Computed values

At the r²SCAN level, Rh_i in amorphous GeSe2 (charge state q = +1, lowest-energy site per supercell, averaged over supercells) (remark: this method missed its lab check; a learned potential made the glass; the guest binds to a flaw of the glass in some cells) shows a distance from Rh to its nearest atom of 2.40 Å. According to r²SCAN, an extra Rh atom in amorphous TeO2 (charge +1, mean over cells' lowest sites) (remark: this method missed its lab check; a learned potential made the glass) has a distance from Rh to its nearest atom of 2.00 Å. According to r²SCAN, Rh_i in amorphous Zr2Al2O7 (charge state q = +3, lowest-energy site per supercell, averaged over supercells) (remark: this method missed its lab check; a learned potential made the glass) has a distance from Rh to its nearest atom of 1.98 Å. According to r²SCAN, an added Rh atom in a-SiCN:H (H content 21 at.%) (charge state q = +1, lowest-energy site per supercell, averaged over supercells) (remark: this method missed its lab check; the glass is a bond-switching model; the guest binds to a flaw of the glass in some cells) has a distance from Rh to its nearest atom of 1.79 Å. According to r²SCAN, an extra Rh atom in OSG (SiCOH) in which one quarter of the bridges are CH2 (charge state q = +2, lowest-energy site per supercell, averaged over supercells) (remark: this method missed its lab check; the glass is a bond-switching model) has a distance from Rh to its nearest atom of 1.99 Å.